Simulation summary

HCHO* dissociating to HCO* + H* on Ru(0001) at 1.9 chd/nm² (1.59 nm² cell, chd: 1,3-cyclohexadiene) was studied in harmonic transition-state theory on optB88-vdW//rev-vdW-DF2 (remark: the same calculation in rev-vdW-DF2 missed its lab check on clean surfaces' barriers; an adsorbed state may be short-lived), where its log10 of the backward rate constant in s⁻¹ (300 °C, per site at unit coverages) equals 9.5.